Simulation summary

formula & space group & case & theory & remark & result \\
\hline
BiSbTe$_3$ & - & Si$_{\mathrm{Sb}}$ center in a sheet, +0.8% in-plane biaxial strain, 14.3% Si doping & PBE & doubtful & net magnetic moment of the simulation cell (spin only) 0.973 μ_B \\
Se & P3121 & Br substituting for Se, 1 in 27 & PBE & doubtful & net magnetic moment of the simulation cell (spin only) 0.024 μ_B; max. atomic spin moment m$_s$ 0.003 μ_B \\
S1 Se1 Te1 Zn3 & P3m1, #156 & V$_\text{Zn}^{0}$ (next to 4 Te), supercell size: 36 atoms & PBE & doubtful & net magnetic moment of the simulation cell (spin only) 0.222 μ_B; max. atomic spin moment m$_s$ 0.034 μ_B \\
HfSn3S8 & Cm & neutral S vacancy (site 8 of 8), 24-atom cell & r2SCAN & doubtful & net magnetic moment of the simulation cell (spin only) 0.222 μ_B; max. atomic spin moment m$_s$ 0.021 μ_B \\
Tl$_3$Al$_3$Se$_5$Te & Cm, monoclinic & Ti$_{\mathrm{Al}}$ center (site 3 of 3), 1-in-9 replacement & LDA & - & net magnetic moment of the simulation cell (spin only) 1 μ_B; max. atomic spin moment m$_s$ 1.022 μ_B \\
α-CaH$_2$ & - & Lu$_{\mathrm{Ca}}$ center, 1-in-8 replacement & PBEsol+U & doubtful & net magnetic moment of the simulation cell (spin only) 0.001 μ_B; max. atomic spin moment m$_s$ 0.000 μ_B \\
Si$_3$Ge$_5$ & P3m1, trigonal & P$_{\mathrm{Ge}}$ center (site 3 of 5), dopant: P, 20% & r2SCAN+rVV10 & doubtful & net magnetic moment of the simulation cell (spin only) 0.224 μ_B; max. atomic spin moment m$_s$ 0.043 μ_B \\
cubic Li$_2$S & - & Zn$_{\mathrm{Li}}$ center, 1-in-32 replacement & LDA+U & - & net magnetic moment of the simulation cell (spin only) 0.998 μ_B; max. atomic spin moment m$_s$ 0.246 μ_B \\
ZrO$_2$ & P4$_2$/nmc, tetragonal & V$_{\mathrm{Zr}}^{0}$ center, supercell of 24 atoms & PBEsol & - & net magnetic moment of the simulation cell (spin only) 4 μ_B; max. atomic spin moment m$_s$ 0.617 μ_B \\
γ-AlH$_3$ & - & V$_{\mathrm{Al}}^{0}$ center (site 1 of 2), supercell of 48 atoms & PBE & - & net magnetic moment of the simulation cell (spin only) 1 μ_B; max. atomic spin moment m$_s$ 0.113 μ_B \\
Cd3 S1 Se1 Te1 & No. 156 & Sb-for-Te substitution, biaxially strained by -1.5% in the ordered crystal's own (0001) plane, 1 out of 4 & r2SCAN+rVV10 & doubtful: the moment doesn't fit the electron count, so bands are partly filled on this k-mesh & net magnetic moment of the simulation cell (spin only) 0.556 μ_B; max. atomic spin moment m$_s$ 0.138 μ_B \\
AlGaN$_2$ & P3m1, trigonal & H$_{\mathrm{i}}^{0}$ center, supercell of 36 atoms & r2SCAN & doubtful & net magnetic moment of the simulation cell (spin only) 1 μ_B \\
CsMnI$_3$ & P6$_3$/mmc, hexagonal & K$_{\mathrm{Cs}}$ center, 1-in-6 replacement & PBEsol & - & net magnetic moment of the simulation cell (spin only) 0.000 μ_B; max. atomic spin moment m$_s$ 4.337 μ_B \\
Na$_6$MgO$_4$ & P6$_3$mc, hexagonal & V$_{\mathrm{Mg}}^{0}$ center, supercell of 44 atoms & PBE & - & net magnetic moment of the simulation cell (spin only) 2 μ_B; max. atomic spin moment m$_s$ 0.504 μ_B \\
Na$_2$HCl & C2/m, monoclinic & S$_{\mathrm{Cl}}$ center, biaxially strained by +0.5% in the (10$\bar{1}$0) plane ({211} in cubic notation), substituted fraction 1/9 & PBE & - & net magnetic moment of the simulation cell (spin only) 0.999 μ_B; max. atomic spin moment m$_s$ 0.462 μ_B \\
YOCl & P4/nmm, tetragonal & Se$_{\mathrm{Cl}}$ center, doped at 1 in 8, biaxially strained by -1.5% in the (001) plane & revTPSS & - & net magnetic moment of the simulation cell (spin only) 1 μ_B; max. atomic spin moment m$_s$ 0.426 μ_B \\
CdCr$_2$Se$_4$ spinel & - & V$_{\mathrm{Cr}}^{0}$ center, supercell of 28 atoms & r2SCAN & - & net magnetic moment of the simulation cell (spin only) 18 μ_B; max. atomic spin moment m$_s$ 3.167 μ_B \\
InP & - & V$_{\mathrm{P}}^{0}$ center, supercell of 32 atoms & PBEsol & doubtful & net magnetic moment of the simulation cell (spin only) 0.307 μ_B; max. atomic spin moment m$_s$ 0.020 μ_B \\
BaTiO$_3$ & Pmm2, orthorhombic & Fe$_{\mathrm{Ti}}$ center, doped at 1 in 8, biaxially strained by -3% in the (100) plane & PBEsol & - & net magnetic moment of the simulation cell (spin only) 4 μ_B; max. atomic spin moment m$_s$ 2.828 μ_B \\
beta-Si3N4 & P63/m & neutral Si vacancy, 28-atom cell & WC & doubtful: the moment doesn't fit the electron count, so bands are partly filled on this k-mesh & net magnetic moment of the simulation cell (spin only) 3.873 μ_B; max. atomic spin moment m$_s$ 0.800 μ_B \\
Al$_2$SeS & R3m, rhombohedral & V$_{\mathrm{Al}}^{0}$ center (site 1 of 4), supercell of 32 atoms & PBE+D3(BJ) & doubtful: the moment doesn't fit the electron count, so bands are partly filled on this k-mesh & net magnetic moment of the simulation cell (spin only) 0.556 μ_B; max. atomic spin moment m$_s$ 0.031 μ_B \\
In$_5$GaN$_4$As$_2$ & P31m, trigonal & Si$_{\mathrm{As}}$ center, 1-in-6 replacement & rSCAN & doubtful: the moment doesn't fit the electron count, so bands are partly filled on this k-mesh & net magnetic moment of the simulation cell (spin only) 1.244 μ_B; max. atomic spin moment m$_s$ 0.155 μ_B \\
Al$_6$As$_5$Sb & P3m1, trigonal & Ge$_{\mathrm{As}}$ center (site 2 of 5), 1-in-20 replacement & PBE & doubtful: the moment doesn't fit the electron count, so bands are partly filled on this k-mesh & net magnetic moment of the simulation cell (spin only) 0.555 μ_B; max. atomic spin moment m$_s$ 0.042 μ_B \\
Hf$_5$SiN$_8$ & F$\bar{4}$3m, cubic & Si$_{\mathrm{N}}^{0}$ center (next to 4 Hf), supercell of 28 atoms & LDA & doubtful & net magnetic moment of the simulation cell (spin only) 0.003 μ_B; max. atomic spin moment m$_s$ 0.000 μ_B \\